First-principles data

At the r2SCAN+rVV10 level, a free-standing (-201) film of 6 cation layers cut from β (C2/m) Ga2O3 (indexed on a 12.2 × 3.0 × 5.8 Å cell, 2×1 cell, with 1 × (3 O replaced by 2 N) on each face per 45 Å² cell) (remark: not checked against measurements; the k-mesh can miss a band edge) shows an ionization energy averaged over both surfaces of 6.92 eV, a mean electron affinity of the two faces of 4.56 eV and a calculated band gap (counting any surface states) of 2.35 eV.
At the one-shot HSE06 on r2SCAN+rVV10 orbitals and geometries level, a free-standing (-111) film of 3 cation layers cut from monoclinic (P21/c) Hf0.5Zr0.5O2 (Hf and Zr in alternate planes, with 4 × (O replaced by 2 F) on each face per 44 Å² cell) (remark: this method missed its lab check; the k-mesh can miss a band edge) shows an E_vac − E_VBM(bulk) averaged over both surfaces of 10.49 eV.
According to HSE06 on r2SCAN+rVV10 geometries, a slab model of the orthorhombic Pca21 ZrO2 (111) surface (free-standing, 2 cation layers) (polar along c, 4 O removed from each face per 46 Å² cell and 2 F added per O removed, polarity labels refer to the as-cut slab) (remark: not checked against measurements; the film left that phase as it relaxed, and what it became depends on the search; the phase may yet survive in DFT; the k-mesh can miss a band edge) has an ionization potential E_vac − E_VBM at the positively polarized surface of 10.54 eV, an ionisation energy at the polarisation's negative face of 10.06 eV, an electron affinity χ of the positively poled surface of 4.47 eV, a P− surface electron affinity of 3.99 eV and a calculated band gap (counting any surface states) of 6.07 eV.
At the r2SCAN+rVV10 level, a free-standing (100) film of 12 cation layers cut from anatase (I41/amd) TiO2 (bare) (remark: the same calculation in HSE06 missed its lab check; the k-mesh can miss a band edge) shows a bulk-based ionization potential (IP) of the surface with higher E_vac of 7.43 eV and a bulk-based ionization potential (IP) of the surface with lower E_vac of 7.40 eV.
At the HSE06 on r2SCAN+rVV10 geometries level, a free-standing (101) film of 8 cation layers cut from polar orthorhombic (Pca21) HfO2 (polar axis c, with 1 × (F⁻ added on the positive face and O replaced by F on the negative face) per 36 Å² cell) (remark: this method missed its lab check; the k-mesh can miss a band edge) shows an ionization energy from the bulk VBM at the positive polar surface of 7.83 eV and a bulk-referenced ionization potential of the negatively polarized surface of 8.41 eV.
According to one-shot HSE06 on r2SCAN+rVV10 orbitals and geometries, an isolated Al2O3(001) slab of 8 cation layers built from the θ phase (C2/m) (orientation given in the axes of a 11.8 × 2.9 × 5.6 Å cell, both faces clean) (remark: not checked against measurements; the k-mesh can miss a band edge) has an ionization energy averaged over both surfaces of 9.51 eV, a mean electron affinity of the two faces of 4.53 eV and a calculated band gap (counting any surface states) of 4.98 eV.
At the one-shot HSE06 on r2SCAN+rVV10 orbitals and geometries level, a freestanding HfO2 membrane with (101) faces and 6 cation layers, derived from the tetragonal P42/nmc polymorph (indexed on a 3.6 × 3.6 × 5.2 Å cell, bare, doped with 1 La for Hf and 1 interstitial H per 45 Å² cell, dopants in the second cation layer) (remark: not checked against measurements; the doped film is only metastable; the k-mesh can miss a band edge) shows a depth of the valence band maximum below the vacuum level of the face near the dopants of 7.77 eV, an ionisation energy of the far face of 7.68 eV, a surface electron affinity on the side of the slab closer to the dopants of 2.28 eV, a surface electron affinity on the side of the slab furthest from the dopant atoms of 2.19 eV and a calculated band gap (counting any surface states) of 5.49 eV.
According to HSE06 on r2SCAN+rVV10 geometries, the 8-cation-layer CeO2(100) slab (fluorite, Fm-3m) in vacuum (pristine surface) (remark: not checked against measurements; the k-mesh can miss a band edge) has an ionization energy averaged over both surfaces of 7.88 eV, a mean electron affinity of the two faces of 4.76 eV and a calculated band gap (counting any surface states) of 3.12 eV.